First-principles data

## SiO$_2$(101) (α-cristobalite, 4.9 single silanols/nm²), band of the bend of OH bonded to Hf (mixed with the torsion of OH bonded to Si; one mode per cell) at the reacting site after the step Hf-O-H* + AlMe3 → Hf-O-AlMe2* + CH4 (earlier: HfCl4 binds at O-H and loses Cl as HCl, then H2O replaces the grafted group's Cl with OH, releasing HCl (three times)), simulation cell of 1.6 nm²
rev-vdW-DF2 results
remark: not checked against measurements; the product may have lower forms; less sure, as it couples to atoms that were held
absolute IR intensity A per cell (E-field perpendicular to the surface): 4.5 km/mol